Calculated properties

Within r2SCAN+rVV10, K2PS5 (P-1) is found to have a stiffness matrix element C24 of -3.3 GPa, a stiffness matrix element C25 of -3.0 GPa, a stiffness matrix element C26 of -1.9 GPa, a stiffness matrix element C34 of 2.6 GPa, a stiffness matrix element C35 of -0.9 GPa and a stiffness matrix element C36 of -1.3 GPa.

Within DFT (r2SCAN), InScZn2 (Cmcm) (remark: elastically unstable) is found to have a stiffness matrix element C44 of 7.7 GPa, a stiffness matrix element C55 of 26.5 GPa and a stiffness matrix element C66 of -11.4 GPa.